According to HISS, Se at the O position (Se_O) in alpha-Al₂O₃ in R-3c (μ_tot(q = +3) = 1 μB, μ_tot(q = +2) = 0 μB, q = +3 in a metastable atomic configuration) (remark: one charge is never the lowest (negative U)) has a generalized coordinate change ΔQ, charge states +3/+2 of 2.57 amu^½ Å and a largest atomic displacement between the +3 and +2 charge states of 0.21 Å.
According to HISS, S at the O position (S_O) in monoclinic InGaZnO₄ in P2/m (cation-ordered structure, O site coordinated by 2 Ga + 2 Zn, average distance 2.03 Å, total magnetic moment 1 μB for q = +1 and 0 μB for q = 0, metastable configuration for q = 0) (remark: one charge is never the lowest (negative U)) has a generalized coordinate change ΔQ, charge states +1/0 of 2.70 amu^½ Å and a largest atomic displacement between the +1 and 0 charge states of 0.21 Å.